Crystal, Space group, Functional, Remark, ΔHf [eV/atom]
Ca5Bi2OSe, P4/mmm, LAK, doubtful: it includes the strain energy of another functional's geometry, -1.68